Simulation summary

At the ωB97M-V//ωB97X-D3(BJ) level, gaseous Rh(CO)(NH3) (name: ammine(carbonyl)rhodium) (remark: not checked against measurements; a ground state's spin is unsure) shows an adiabatic ionization energy of 6.77 eV.

At the B2GP-PLYP-D3(BJ)//ωB97X-D3(BJ) level, gaseous GeO2 (name: germanium dioxide) (remark: not checked against measurements) shows an adiabatic ionization energy of 11.98 eV, a vertical electron affinity of 1.13 eV, an adiabatic electron affinity of 2.02 eV and an anion vertical detachment energy of 2.86 eV.

According to B2GP-PLYP-D3(BJ)//ωB97X-D3(BJ), gaseous Fe(C2Me2)(CO)3 (name: (2-butyne)tricarbonyliron) (remark: not checked against measurements; a ground state's spin is unsure) has an adiabatic ionization energy of 8.51 eV.

At the ωB97M-V//ωB97X-D3(BJ) level, gaseous SnH2(NiPr2) (name: (diisopropylamido)dihydridotin) (remark: not checked against measurements) shows an adiabatic ionization energy of 6.37 eV.

According to r2SCAN-D4//ωB97X-D3(BJ), gaseous Co2(CO)8 (name: dicobalt octacarbonyl) (remark: not checked against measurements; the double hybrid and the other functionals disagree) has an adiabatic ionization energy (the cation is rearranged) of 7.91 eV, a vertical electron affinity of 1.54 eV and an adiabatic electron affinity (the anion is rearranged) of 2.42 eV.

According to ωB97M-V//ωB97X-D3(BJ), gaseous TaCl3(OSiMe3) (name: trichloro(trimethylsiloxo)tantalum) (remark: not checked against measurements) has an adiabatic ionization energy of 6.23 eV.

At the ωB97M-V//ωB97X-D3(BJ) level, gaseous SiFBr2 (name: dibromofluorosilyl radical) shows an adiabatic ionization energy of 7.84 eV.

According to CCSD(T)//ωB97X-D3(BJ), gaseous SiFCl2 (name: dichlorofluorosilyl radical) has an adiabatic ionization energy of 8.12 eV and an adiabatic electron affinity of 2.79 eV.

At the ωB97M-V//ωB97X-D3(BJ) level, gaseous CHFBrI (name: bromofluoroiodomethane) (remark: not checked against measurements) shows an adiabatic ionization energy (the cation is rearranged) of 9.68 eV, a vertical electron affinity of -0.02 eV and an adiabatic electron affinity (the anion is in loosely held pieces) of 1.31 eV.

At the ωB97M-V//ωB97X-D3(BJ) level, gaseous HfCl2(NHMe) (name: dichloro(methylamido)hafnium) (remark: not checked against measurements) shows an adiabatic ionization energy of 6.91 eV.

At the ωB97M-V//ωB97X-D3(BJ) level, gaseous GaMe2(CH2Ph) (name: (benzyl)dimethylgallium) (remark: not checked against measurements) shows an adiabatic ionization energy of 7.40 eV, an adiabatic electron affinity of 0.16 eV and an anion vertical detachment energy of 0.90 eV.

At the PBE0-D3(BJ)//ωB97X-D3(BJ) level, gaseous Mo(CO)4(CNMe) (name: tetracarbonyl(methyl isocyanide)molybdenum) (remark: not checked against measurements) shows an adiabatic ionization energy of 7.44 eV, a vertical electron affinity of 1.21 eV, an adiabatic electron affinity of 1.51 eV and an anion vertical detachment energy of 1.97 eV.